DFT results

Crystal; Symmetry; Method; Result
Ni3Ag2AuIn6; #148; GGA-PBEsol; ΔHf -0.08 eV/atom
ordered Sr0.25Ca0.75Te0.25S0.75; #38; r2SCAN+D3(BJ)-ATM; static relative permittivity 12.6